HISS gives a 2D sheet of LaAt3 an EA of 3.44 eV.

HSE12s predicts that the (010) surface of ordered Mg0.5Hg0.5S [Pna21] (8.1 Å thick film) has an EA of 3.86 eV.

GAM gives a 2D sheet of AcPtI an EA of 4.10 eV.

r²SCAN predicts that the (11-20) surface of In5N2As2Sb [R3m] (8.0 Å thick film) has an EA of 4.51 eV.

r²SCAN gives a (100)-oriented film of ordered Cs0.6Rb0.4I (approx. thickness: 8 Å, orientation: {211} (parent cubic basis), substitution: Na for outermost Cs) an EA of 1.66 eV.

r²SCAN gives the (100) surface of NaCdPS4 [I-4] (9.6 Å thick film) an EA of 3.17 eV.

HISS gives the (11-20) surface of LiCrSe2 [P-3m1] (10.9 Å thick film) an EA of 4.83 eV.

PBEsol+D3(BJ) gives the (11-20) surface of Ca2LaBiO6 [R-3] (6.0 Å thick film) an EA of 3.98 eV.

r²SCAN gives the (100) surface of NaAgN2O4 [Fdd2] (3.8 Å thick film) an EA of 3.36 eV.

r²SCAN gives the (110) surface of elpasolite K2NaCrF6 (11.7 Å thick film) an EA of 2.33 eV.

HSE06 gives the (11-20) surface of ZnAl4As4Se [R3m] (6.0 Å thick film) an EA of 4.72 eV.

TASK gives the (100) surface of anti-B-sesquioxide-type magnesium nitride (15.3 Å thick film) an EA of 2.17 eV.

r2SCAN+rVV10 gives the (100) surface of K2LiScCl6 [I4/m] (3.4 Å film) an EA of 4.20 eV.

r²SCAN gives the (11-20) surface of NaIrS2 [P-3m1] (9.1 Å film) an EA of 4.16 eV.

HLE16 predicts that a sheet of Pd2Se3 has an EA of 5.85 eV.

LDA predicts that the (010) surface of GaAl3N2P2 [Cm] (8.6 Å thick film) has an EA of 4.04 eV.

PBEsol gives the (100) surface of KCdAs [P4/nmm] (6.8 Å thick film) an EA of 3.20 eV.

HISS+SOC gives the (010) surface of In2Ga3P4As [Cm] (8.0 Å thick film) an EA of 3.75 eV.

HISS gives the (11-20) surface of Rb2NaMnH6 [P-3m1] (11.9 Å thick film) an EA of 1.44 eV.

HISS+SOC gives the (010) surface of ScPb2BiO6 [P21/c] (5.8 Å film) an EA of 3.01 eV.

v2-sregTM gives nickel substituting for lithium in a sheet of LiH2N (x_Ni = 8.33%) (remark: doubtful) an EA of 2.98 eV.

HSE06 gives a (11-20)-oriented film of BaCdOS (thickness: approx. 8 Å, indexing: ordered cell, substitution: Ca for outermost Ba) an EA of 2.77 eV.

LDA gives the (11-20) surface of SrIn2N2 [P63/mmc] (7.0 Å film) an EA of 2.99 eV.

PBEsol predicts that a neutral titanium-site vacancy in a sheet of ZrTi2SnSe8 (24-atom supercell) (remark: doubtful: this method may have relaxed the cell to another structure than the given one) has an EA of 5.72 eV.

HISS gives the (010) surface of CuNbO3 [P-1] (18.0 Å thick film) an EA of 3.73 eV.

PBEsol predicts that the (010) surface of CuCdAlTe3 [Cm] (4.3 Å thick film) has an EA of 3.33 eV.

SCAN gives the (100) surface of BaAg2HfSe4 [I222] (10.0 Å film) an EA of 4.82 eV.

PBEsol gives the (11-20) surface of KZnP [P63/mmc] (4.0 Å thick film) an EA of 1.75 eV.

r2SCAN+rVV10 predicts that a 2D sheet of Ge3As2P [C2/m] (1 monolayer) has an EA of 3.79 eV.

HSE06 predicts that the (11-20) surface of BeZn2Te3 [P3m1] (8.4 Å thick film) has an EA of 2.97 eV.

PBEsol predicts that the (001) surface of SrAg2Te2 [C2/c] (10.1 Å thick film) has an EA of 3.32 eV.

HSE06 gives the (100) surface of BaSrW2O8 [I-4m2] (7.8 Å thick film) an EA of 2.03 eV.